DFT results

## O12TiV4 [#198]
r2SCAN+U results
formation enthalpy: -2.44 eV/atom

## Gd8O13Pb [#11]
DFT (r2SCAN) results
formation enthalpy: -3.45 eV/atom

## Sc7Ge3S4 [I4/mmm]
DFT (r2SCAN) results
formation enthalpy: -1.61 eV/atom

## Co2ZrGe [Fm-3m]
DFT (r2SCAN) results
formation enthalpy: -0.43 eV/atom

## Cu5Pt3 [#194]
DFT (r2SCAN) results
formation enthalpy: -0.13 eV/atom

## NbSe2 [#190], treated as non-magnetic
r2SCAN+rVV10 results
formation enthalpy: -0.98 eV/atom

## Rb2HfF6 [P-3m1]
DFT (r2SCAN) results
formation enthalpy: -3.70 eV/atom

## Cs2F3H3NaY [#160]
DFT (r2SCAN) results
formation enthalpy: -1.99 eV/atom

## Mg5Tl2In12Si5As4P20 [I-42m]
DFT (r2SCAN) results
formation enthalpy: -0.39 eV/atom

## LaLi3N2 [#206]
DFT (r2SCAN) results
formation enthalpy: -0.81 eV/atom

## SrY6ThON7 [P4/mmm]
r2SCAN+rVV10 results
formation enthalpy: -2.10 eV/atom

## LiZr2Ta3N6 [P63/mcm]
DFT (r2SCAN) results
formation enthalpy: -1.61 eV/atom